First-principles data

We ran PW91 on the (110) surface of HfZrC2 [P4/mmm] (4.6 Å film) (remark: doubtful: it includes the strain energy of another functional's geometry) and found that its E_surf is 1.71 J/m2.

When the (0001) surface plane of SnGe (tin germanide) [R-3m] (H-terminated 7.2 Å slab) is calculated with PBEsol, the γ (relative to bulk and molecular H2) is 0.467 J/m2.

We ran PBEsol on the (11-20) surface plane of WC-type molybdenum mononitride (d_slab = 7.1 Å) and found that its E_surf is 2.28 J/m2.

We ran r2SCAN on the (11-20) surface plane of InGaMgO4 (indium gallium magnesium oxide) [R3m] (d_slab = 6.7 Å) and found that its electron affinity is 3.98 eV.

We ran PBEsol on the (110) surface of Ag [Fm-3m] (13.2 Å film) and found that its near-Fermi-level density of states (DOS, window half-width ≈ 0.2 eV) is 0.280 states/eV per atom.

We ran r2SCAN on the (100) surface plane of Hf3Ge2 (hafnium germanide) [P4/mbm] (d_slab = 10.8 Å) and found that its vacuum work function is 3.89 eV.

We ran LDA on the (110) surface plane of Na2Mg2SbAs [Pmma] (d_slab = 6.7 Å) and found that its ionization potential is 4.44 eV.

We ran PBE on HfTiH4 (hafnium titanium hydride) [R-3m] and found that its ΔH_f is -0.47 eV per atom.

We ran MACE-MPA-0 (machine-learned potential) on the neutral Vac_S defect (next to 2 Nb and 1 W) in a sheet of NbWS4 (niobium tungsten sulfide) (vs. pure elements, 36 atoms/cell) and found that its formation energy is 2.62 eV.

When the (11-20) surface plane of In2PSb [R3m] (d_slab = 6.6 Å) is calculated with RPBE, the electron affinity is 4.26 eV.

When HfTi5Cr2N8 (hafnium titanium chromium nitride) [I4/mmm] is calculated with SCAN (remark: not the ground state; doubtful: it includes the strain energy of another functional's geometry), the alloy formation enthalpy from the P4/mmm parent compounds Ti3CrN4 and Hf3CrN4 is 23.60 meV/atom.

When the (100) surface plane of silver thiophosphate [Pmn21] (d_slab = 3.8 Å) is calculated with PBEsol, the average distance from each atom to its closest neighbor is 2.163 Å, the film thickness t from the outermost nuclear positions is 3.503 Å and the separation of the closest pair of atoms is 2.001 Å.

We ran PBEsol on the (11-20) surface plane of Cs2HF [R-3m] (d_slab = 8.6 Å) and found that its ionization potential is 3.07 eV.

When a (001)-oriented slab of Ag2CuAl2 intermetallic (approximately 9 Å in thickness, {110}-oriented in the parent tetragonal frame, gold in place of the outermost silver) is calculated with LDA (VWN), the near-Fermi-level density of states (DOS, window half-width ≈ 0.2 eV) is 0.324 states/eV per atom.

When the (010) surface plane of orthorhombic distrontium silicide (d_slab = 7.7 Å) is calculated with PBE, the E_surf is 0.62 J/m2.

When YSc4N5 (yttrium scandium nitride) [I4/m] is calculated with PET-MAD-S 1.6 (machine-learned potential), the frequency of the lowest Γ-point optical mode (negative values denote imaginary frequencies) is 205.9 cm-1.

When Co3NiSiGe [Pm] is calculated with MACE-MPA-0 (machine-learned potential), the B_0 is 207 GPa.

When the (11-20) surface of Sn2GeSi [R3m] (4.3 Å film, hydrogen-capped) is calculated with RPBE, the electron affinity is 3.07 eV.

We ran PBEsol on Co3Ru intermetallic [P63/mmc] and found that its a-axis lattice constant is 5.013 Å and its cell length c is 3.999 Å.

We ran HSEsol on GeBi2Se2Te2 [R3m] and found that its computed lowest direct band-gap energy E_dir is 0.773 eV.

When the (11-20) surface plane of AlB2-type hafnium diboride [P6/mmm] (d_slab = 4.7 Å) is calculated with vdW-DF (remark: doubtful: it includes the strain energy of another functional's geometry), the E_surf is 3.30 J/m2.

We ran PBE on the W_Hf defect (3-fold site) in eta-Hf3N2 [R-3m] (site fraction 1/21) and found that its near-Fermi-level density of states (DOS, window half-width ≈ 0.4 eV) is 0.339 states/eV per atom.

When InGa4P3As2 [Cm] is calculated with LDA, the average electron effective mass is 0.05 m_e.

When the (11-20) surface plane of HfWN2 (hafnium tungsten nitride) [P-6m2] (d_slab = 5.9 Å) is calculated with PBE, the near-Fermi-level density of states (DOS, window half-width ≈ 0.2 eV) is 0.686 states/eV per atom.

When HfTi2Nb3C5N [Cm] is calculated with PBEsol, the ΔH_f is -0.95 eV per atom.

We ran PBE on the As_Te defect (site 2 of 4) in a sheet of BiSbSeTe2 (site fraction 1/8) (remark: doubtful) and found that its vacuum work function is 5.09 eV.

We ran r2SCAN on the neutral Vac_O defect (6-fold site) in BaSrNb2O6 (barium strontium niobium oxide) [P4/mmm] (calculated in a cell of 30 atoms) and found that its near-Fermi-level density of states (DOS, window half-width ≈ 0.4 eV) is 0.280 states/eV per atom.

When ZrTiSe4 [P2/m] is calculated with revPBE, the near-Fermi-level density of states (DOS, window half-width ≈ 0.2 eV) is 0.214 states/eV per atom.

When MoSSe [Pnma] is calculated with r²SCAN+D3(BJ), the a-axis lattice constant is 12.82 Å, the cell parameter along the b axis is 3.233 Å, the cell length c is 5.591 Å, the crystallographic density D_x is 5.931 g/cm³, the average distance from each atom to its closest neighbor is 2.440 Å and the mean interlayer spacing ⟨d⟩ is 6.410 Å.

We ran HSE06@PBE on a (10-10) film of GaN (about 11 Å thick) and found that its computed lowest direct band-gap energy E_dir is 2.668 eV.

We ran LDA on the (10-10) surface of ZrN [P63/mmc] (5.5 Å film) (remark: doubtful: it includes the strain energy of another functional's geometry) and found that its E_surf is 2.50 J/m2.

We ran revPBE on the (010) surface plane of IrMoO5 (iridium molybdenum oxide) [Amm2] (d_slab = 9.8 Å) and found that its near-Fermi-level density of states (DOS, window half-width ≈ 0.2 eV) is 0.313 states/eV per atom.